We ran r2SCAN molecular dynamics on one impact of a neutral 50 eV Ne atom on fluorinated monoclinic HfO2(-111), with 18.3 F per nm² (incident along the normal, aimed at a point 0.1 Å from the highest Hf atom, on a line that passes 0.54 Å from F 1.8 Å above the top and 0.10 Å from Hf at the top, slab at 0 K) (remark: one trajectory, not a mean) and found that its energy of the most energetic F recoil in the target is 28.54 eV.